DFT results

* In$_2$Ga$_2$BN$_5$ (No. 44): HSE06 (remark: without LO-TO splitting) highest optical phonon frequency at Γ 906 cm⁻¹